Calculations on gaseous BMe2(dmae) (name: (2-dimethylaminoethoxy)dimethylborane) with binary-encounter-Bethe (BEB) theory on G0W0 levels//ωB97X-D3(BJ) (remark: not checked against measurements) yield an electron-impact ionisation rate coefficient for Maxwellian electrons at kT = 2 eV of 4.9e-16 m³/s, an electron-impact ionisation rate coefficient for Maxwellian electrons at kT = 3 eV of 4.2e-15 m³/s, an electron-impact ionisation rate coefficient for Maxwellian electrons at kT = 5 eV of 2.9e-14 m³/s and an electron-impact ionisation rate coefficient for Maxwellian electrons at kT = 10 eV of 1.6e-13 m³/s. With binary-encounter-Bethe (BEB) theory on G0W0 levels//ωB97X-D3(BJ), we obtain for gaseous Y(OAc)3 (name: tris(acetato)yttrium) (remark: not checked against measurements) an electron-impact ionisation rate coefficient for Maxwellian electrons at kT = 2 eV of 3.3e-16 m³/s, an electron-impact ionisation rate coefficient for Maxwellian electrons at kT = 3 eV of 3.4e-15 m³/s, an electron-impact ionisation rate coefficient for Maxwellian electrons at kT = 5 eV of 2.6e-14 m³/s and an electron-impact ionisation rate coefficient for Maxwellian electrons at kT = 10 eV of 1.6e-13 m³/s. With binary-encounter-Bethe (BEB) theory on G0W0 levels//ωB97X-D3(BJ), we obtain for gaseous Hf(tBu)(OMe)3 (name: (tert-butyl)trimethoxohafnium) (remark: not checked against measurements) an electron-impact ionisation rate coefficient for Maxwellian electrons at kT = 2 eV of 9.5e-16 m³/s, an electron-impact ionisation rate coefficient for Maxwellian electrons at kT = 3 eV of 7e-15 m³/s, an electron-impact ionisation rate coefficient for Maxwellian electrons at kT = 5 eV of 4.4e-14 m³/s and an electron-impact ionisation rate coefficient for Maxwellian electrons at kT = 10 eV of 2.2e-13 m³/s. Calculations on gaseous IrO (name: iridium monoxide) with binary-encounter-Bethe (BEB) theory on Hartree-Fock orbitals with an ωB97M-V threshold (remark: not checked against measurements; a ground state's spin is unsure) yield an electron-impact ionisation rate coefficient for Maxwellian electrons at kT = 2 eV of 2.8e-16 m³/s and an electron-impact ionisation rate coefficient for Maxwellian electrons at kT = 3 eV of 2e-15 m³/s. Calculations on gaseous SnF(NH2)2 (name: diamidofluorotin) with binary-encounter-Bethe (BEB) theory on G0W0 levels//ωB97X-D3(BJ) (remark: not checked against measurements) yield an electron-impact ionisation rate coefficient for Maxwellian electrons at kT = 2 eV of 3.2e-16 m³/s, an electron-impact ionisation rate coefficient for Maxwellian electrons at kT = 3 eV of 2.4e-15 m³/s, an electron-impact ionisation rate coefficient for Maxwellian electrons at kT = 5 eV of 1.5e-14 m³/s and an electron-impact ionisation rate coefficient for Maxwellian electrons at kT = 10 eV of 7.3e-14 m³/s. Calculations on gaseous Nb(OH) (name: hydroxoniobium) with binary-encounter-Bethe (BEB) theory on G0W0 levels//ωB97X-D3(BJ) (remark: not checked against measurements) yield an electron-impact ionisation rate coefficient for Maxwellian electrons at kT = 2 eV of 1.7e-15 m³/s, an electron-impact ionisation rate coefficient for Maxwellian electrons at kT = 3 eV of 7.5e-15 m³/s, an electron-impact ionisation rate coefficient for Maxwellian electrons at kT = 5 eV of 2.9e-14 m³/s and an electron-impact ionisation rate coefficient for Maxwellian electrons at kT = 10 eV of 9.7e-14 m³/s. Calculations on gaseous TiPh(OMe)3 (name: trimethoxo(phenyl)titanium) with binary-encounter-Bethe (BEB) theory on G0W0 levels//ωB97X-D3(BJ) (remark: not checked against measurements) yield an electron-impact ionisation rate coefficient for Maxwellian electrons at kT = 2 eV of 1.1e-15 m³/s, an electron-impact ionisation rate coefficient for Maxwellian electrons at kT = 3 eV of 8e-15 m³/s, an electron-impact ionisation rate coefficient for Maxwellian electrons at kT = 5 eV of 4.8e-14 m³/s and an electron-impact ionisation rate coefficient for Maxwellian electrons at kT = 10 eV of 2.4e-13 m³/s. Calculations on gaseous SiCl2(SH) (name: dichloro(sulfanyl)silicon) with binary-encounter-Bethe (BEB) theory on G0W0 levels//ωB97X-D3(BJ) (remark: not checked against measurements) yield an electron-impact ionisation rate coefficient for Maxwellian electrons at kT = 2 eV of 3.9e-16 m³/s, an electron-impact ionisation rate coefficient for Maxwellian electrons at kT = 3 eV of 3.2e-15 m³/s, an electron-impact ionisation rate coefficient for Maxwellian electrons at kT = 5 eV of 2.1e-14 m³/s and an electron-impact ionisation rate coefficient for Maxwellian electrons at kT = 10 eV of 1.1e-13 m³/s. With binary-encounter-Bethe (BEB) theory on G0W0 levels//ωB97X-D3(BJ), we obtain for gaseous Hf(SMe)4 (name: tetrakis(methanethiolato)hafnium) (remark: not checked against measurements) an electron-impact ionisation rate coefficient for Maxwellian electrons at kT = 2 eV of 1.6e-15 m³/s, an electron-impact ionisation rate coefficient for Maxwellian electrons at kT = 3 eV of 1.1e-14 m³/s, an electron-impact ionisation rate coefficient for Maxwellian electrons at kT = 5 eV of 6.1e-14 m³/s and an electron-impact ionisation rate coefficient for Maxwellian electrons at kT = 10 eV of 2.8e-13 m³/s. Calculations on gaseous TaCl2(OMe) (name: dichloro(methoxo)tantalum) with binary-encounter-Bethe (BEB) theory on G0W0 levels//ωB97X-D3(BJ) (remark: not checked against measurements; spin-contaminated) yield an electron-impact ionisation rate coefficient for Maxwellian electrons at kT = 2 eV of 1.3e-15 m³/s, an electron-impact ionisation rate coefficient for Maxwellian electrons at kT = 3 eV of 6.5e-15 m³/s, an electron-impact ionisation rate coefficient for Maxwellian electrons at kT = 5 eV of 3.1e-14 m³/s and an electron-impact ionisation rate coefficient for Maxwellian electrons at kT = 10 eV of 1.3e-13 m³/s. With binary-encounter-Bethe (BEB) theory on G0W0 levels//ωB97X-D3(BJ), we obtain for gaseous Nb(NtBu)(NEt2) (name: (tert-butylimido)(diethylamido)niobium) (remark: not checked against measurements; a ground state's spin is unsure) an electron-impact ionisation rate coefficient for Maxwellian electrons at kT = 2 eV of 2.4e-15 m³/s, an electron-impact ionisation rate coefficient for Maxwellian electrons at kT = 3 eV of 1.3e-14 m³/s, an electron-impact ionisation rate coefficient for Maxwellian electrons at kT = 5 eV of 6.4e-14 m³/s and an electron-impact ionisation rate coefficient for Maxwellian electrons at kT = 10 eV of 2.8e-13 m³/s. Calculations on gaseous V(O)H3 (name: trihydridooxovanadium) with binary-encounter-Bethe (BEB) theory on G0W0 levels//ωB97X-D3(BJ) (remark: not checked against measurements) yield an electron-impact ionisation rate coefficient for Maxwellian electrons at kT = 2 eV of 9.4e-17 m³/s, an electron-impact ionisation rate coefficient for Maxwellian electrons at kT = 3 eV of 1e-15 m³/s, an electron-impact ionisation rate coefficient for Maxwellian electrons at kT = 5 eV of 7.6e-15 m³/s and an electron-impact ionisation rate coefficient for Maxwellian electrons at kT = 10 eV of 4.3e-14 m³/s. With binary-encounter-Bethe (BEB) theory on Hartree-Fock orbitals with an ωB97M-V threshold, we obtain for gaseous IrMe2 (name: dimethyliridium) (remark: not checked against measurements) an electron-impact ionisation rate coefficient for Maxwellian electrons at kT = 2 eV of 6.3e-16 m³/s and an electron-impact ionisation rate coefficient for Maxwellian electrons at kT = 3 eV of 4.1e-15 m³/s. With binary-encounter-Bethe (BEB) theory on G0W0 levels//ωB97X-D3(BJ), we obtain for gaseous HfCpCl (name: chloro(cyclopentadienyl)hafnium) (remark: not checked against measurements; a ground state's spin is unsure; spin-contaminated) an electron-impact ionisation rate coefficient for Maxwellian electrons at kT = 2 eV of 2.1e-15 m³/s, an electron-impact ionisation rate coefficient for Maxwellian electrons at kT = 3 eV of 1e-14 m³/s, an electron-impact ionisation rate coefficient for Maxwellian electrons at kT = 5 eV of 4.5e-14 m³/s and an electron-impact ionisation rate coefficient for Maxwellian electrons at kT = 10 eV of 1.8e-13 m³/s. With binary-encounter-Bethe (BEB) theory on G0W0 levels//ωB97X-D3(BJ), we obtain for gaseous CH2Br2 (name: dibromomethane) (remark: not checked against measurements) an electron-impact ionisation rate coefficient for Maxwellian electrons at kT = 2 eV of 3.4e-16 m³/s, an electron-impact ionisation rate coefficient for Maxwellian electrons at kT = 3 eV of 2.8e-15 m³/s, an electron-impact ionisation rate coefficient for Maxwellian electrons at kT = 5 eV of 1.8e-14 m³/s and an electron-impact ionisation rate coefficient for Maxwellian electrons at kT = 10 eV of 8.8e-14 m³/s. Calculations on gaseous CHF2CF2CH2F (name: 1,1,2,2,3-pentafluoropropane) with binary-encounter-Bethe (BEB) theory on G0W0 levels//ωB97X-D3(BJ) (remark: not checked against measurements) yield an electron-impact ionisation rate coefficient for Maxwellian electrons at kT = 2 eV of 3.2e-17 m³/s, an electron-impact ionisation rate coefficient for Maxwellian electrons at kT = 3 eV of 5.1e-16 m³/s, an electron-impact ionisation rate coefficient for Maxwellian electrons at kT = 5 eV of 5.8e-15 m³/s and an electron-impact ionisation rate coefficient for Maxwellian electrons at kT = 10 eV of 4.7e-14 m³/s.